DFT results

* tetragonal FeCo$_{5}$ intermetallic [P4/mmm, #123], (110) facet, 6.9 Å slab: DFT (PBEsol) surface energy 2.9 J/m2
* rhombohedral cadmium mercury oxide Cd$_{2}$HgO$_{3}$ (10$\bar{1}$0) surface [R$\bar{3}$m, #166], 5.9 Å slab: DFT-LDA electron affinity 5.4 eV
* nickel phosphide Ni$_{3}$P, slab cut parallel to the (001) plane, with a thickness of about 10 Å: HISS density of states within about 0.2 eV of the Fermi level 0.345 states/eV per atom
* hexagonal yttrium gallium nitride Y$_{4}$GaN$_{3}$ [P6$_{3}$/mmc, #194], neutral interstitial N ($\mathrm{N_{i}}$), 48-atom supercell: HSE06 hybrid DFT density of states within about 0.4 eV of the Fermi level 0.204 states/eV per atom